Computed values

r2SCAN+rVV10 gives a shorted capacitor of polar (Pca21) ZrO2 (001) between W(110) electrodes (8 cation planes thick, bcc W strained to fit the film, abrupt single-domain model, polarization counted from cubic fluorite, with 1 O added for each outermost cation at its top interface, polarized away from the top interface, planes counted from the interface that the polarization points away from) (remark: not checked against measurements) a N(EF) in cation plane 1 of 0.034 per eV per cation, a N(EF) in cation plane 2 of 0.0018 per eV per cation, a N(EF) in cation plane 3 of 0.00014 per eV per cation, a N(EF) in cation plane 4 of 1.2e-05 per eV per cation, a N(EF) in cation plane 5 of 4.4e-05 per eV per cation and a N(EF) in cation plane 6 of 0.00056 per eV per cation.
r2SCAN+rVV10 predicts that a shorted capacitor of wurtzite Al0.67Sc0.33N (0001) on Mo(110) and under Ti-ended TiN(111) (8 cation planes thick, ordered alloy with zigzag chains of the rarer cation, bcc Mo and rock-salt TiN strained to fit the film, abrupt single-domain model, polarized toward the top interface, planes counted from the interface that the polarization points away from) (remark: not checked against measurements; the top electrode is strained by up to 5.6%) has a N(EF) in cation plane 1 of 0.040 per eV per cation, a N(EF) in cation plane 2 of 0.0043 per eV per cation, a N(EF) in cation plane 3 of 0.00054 per eV per cation, a N(EF) in cation plane 4 of 9.2e-05 per eV per cation, a N(EF) in cation plane 5 of 0.00025 per eV per cation and a N(EF) in cation plane 6 of 0.0011 per eV per cation.